Calculations on MgVRh$_2$ [Fm$\bar{3}$m] with LDA (VWN) yield a calculated energy band gap of 0.00 eV. Calculations on Ti4Ru5Al [P4/mmm] (-2.4% uniaxial strain along [100]) with PBEsol yield a calculated energy band gap of 0.00 eV.